crystal, symmetry, case, theory, theoretical widest gap near the Fermi level [eV], theoretical gap between filled and empty levels [eV], net spin moment of the cell [μB], largest spin moment on one atom [μB]
BrIN2Sr4, R-3m, "neutral Sr_i, 32-atom cell", DFT-HSE06, 1.923, 0.030, 2, 0.210